Simulation summary

compound & symmetry & method & remark & ΔE$_f$ [eV per atom] \\
\hline
orthorhombic SnScBr$_5$ & Immm, orthorhombic & DFT-HSE06 & doubtful: it includes the strain energy of another functional's geometry & -1.39 \\
Ag8CuSb3 & P3m1 & DFT-HSE06 & - & 0.15 \\
rhombohedral MnPbZnMgO$_6$ & R3, rhombohedral & r²SCAN+rVV10 & doubtful: it includes the strain energy of another functional's geometry & -1.88 \\
tetragonal Ni$_4$AgPtFe$_2$ & P4/mmm, tetragonal & DFT (LDA) & - & 0.05 \\
rhombohedral Ta$_2$TiGeC$_4$ & R3m, rhombohedral & PET-OMAD-S (machine-learned potential) & - & -0.22 \\
LuAlO3 & R3m & DFT-HSE06 & - & -3.29 \\
rhombohedral Ni$_3$IrV$_3$Si$_5$ & R3m, rhombohedral & BEEF-vdW & doubtful: it includes the strain energy of another functional's geometry & -0.22 \\
orthorhombic TiMnAgS$_4$ & Imma, orthorhombic & MACE-MPA-0 (machine-learned potential) & - & -0.79 \\